Calculated properties

compound	space group	case	theory	remark	result	experimental value
VWHf2O8	C2/m	(001) in-plane biaxial strain of -1%	PBE	-	longest W–neighbour distance in the first coordination sphere 2.001 Å; lattice strain perpendicular to the (001) planes 1.223 %	-
CuAu-ordered Ga2AsP	-	(001) in-plane biaxial strain of -3%	PW91	-	cell volume per atom 21 A^3/atom	-
La2CoZn8	P4/mmm	-	PBE	-	formation energy -0.1 eV per atom	-
Ti4Co5Ni	P4/mmm	+0.5% biaxial strain in the (110) plane	PBEsol	-	cell volume per atom 12 A^3/atom	-
CoPt	Pm-3m	-	PBE	without LO-TO splitting	top zone-centre optical mode 195 cm^-1	-
AuCo3	Pm-3m	+3% uniaxial strain parallel to [111]	optB88-vdW	-	magnetic moment per atom 1.2 Bohr magnetons per atom	-
HfTa2TiSi4	Pmmm	-	PBE	-	near-Fermi-level density of states (DOS, window half-width ≈ 0.2 eV) 0.479 states/eV per atom	-
HfPtSe4	P2/m	-	HSE06	-	computed lowest direct bandgap 1.212 eV	-
La2MnAlO6	P4/mmm	at 8 GPa	r2SCAN	doubtful	near-Fermi-level density of states (DOS, window half-width ≈ 0.2 eV) 0.080 states/eV per atom; spin polarization near E_F 72.03 %; maximum spin magnetic moment on a single atom 3.233 μ_B	-
rock-salt BaSe	Fm-3m	+2.4% biaxial strain in the (001) plane	HSE06	-	computed energy gap 2.9 eV	unstrained BaSe (Fm-3m): band gap 3.7 eV
stannite HgCu2SiTe4	-	+0.75% uniaxial strain parallel to [110]	r2SCAN	-	E(ε) − E(0) 0.288 meV/atom; longitudinal stress in uniaxial tension (+) or compression (−) 0.451 GPa	-
TiHfY2O7	Cm	external pressure of 10 GPa	PBE	-	cell volume per atom 12 A^3/atom	-